DFT results

DFT-r2SCAN gives In₃Al₃P₂As₄ [P3m1] a volume per atom of 24.7 Å^3/atom.